Crystal  Space group  Method  Electronic DOS in a window of about ±0.4 eV centered on the Fermi energy [states/eV per atom]  Spin polarization near the Fermi level [%]  Largest on-site spin moment [μ_B]
tetragonal NpYSb2  P4/mmm  PBEsol  1.918  91.17  3.592